Simulation summary

- α-cristobalite SiO2(101) with 4.9 single silanols per nm², N atom (in C2H7GaN; bonded to 2 H and Ga; accepting an H bond from O) of the adsorbed product of the step O-GaEt2* + NH3 → O-GaEt(NH2)* + C2H6 (earlier: GaEt3 binds at O-H and loses Et as C2H6), coverage 0.61 per nm²: r2SCAN+rVV10 (remark: the product may have lower forms) shortest bond length N-H 1.01 Å, longest bond length N-H 1.02 Å, bond length N-Ga 1.90 Å, hydrogen-bond length from H to its acceptor (accepted from O) 1.62 Å, height above the adsorbate-free surface's top heavy atom 1.1 Å